Computed values

With r2SCAN+rVV10, we obtain for the band of the bend of OH bonded to Hf and Si (the lower in wavenumber of 2 such; one mode per cell) at the reacting site before the step Hf-O-H* + SiCl4 → Hf-O-SiCl3* + HCl (earlier: HfCl4 binds at O-H and loses Cl as HCl, then H2O replaces the grafted group's Cl with OH, releasing HCl (three times)) on low-cristobalite SiO2(101) (single-silanol coverage: 4.9 nm⁻²) (lateral cell size 1.6 nm²) (remark: less sure, as it couples to atoms that were held) a relative contribution of the named vibration to the band of 61 %.
Calculations on the band of the wag of SiH2 bonded to two Si (mixed with the bend of SiH bonded to Cl and two Si; one mode per cell) at the reacting site before the step Cl* + H* → HCl(g) (with both atoms from the first of two neighbouring top atoms that aren't dimerised (SiH-Cl and SiH-H); each site atom also has an outer H) on (001) face of silicon (2×1 structure, rest of the surface covered with H) (lateral cell size 2.4 nm²) with r2SCAN+rVV10 yield a relative contribution of the named vibration to the band of 64 %.